First-principles data

| Formula | System | Functional | Remark | Energy per atom relative to the bulk metal [eV] | Binding energy per atom against free atoms (positive if bound) [eV] | Energy to split into adsorbed clusters of 4 and 2 atoms [eV] | Energy to split into adsorbed clusters of 3 and 3 atoms [eV] |
|---|---|---|---|---|---|---|---|
| cluster of 6 Ir atoms on Si(111) with each top Si atom bonded to one CH₃ | lowest form found, unreacted with the surface | r2SCAN+rVV10 | this method missed its lab check; a larger cell may hold a lower, longer shape; rests on an intact structure that is metastable against reacting with the surface | 3.38 | 4.20 | 5.55 | 5.96 |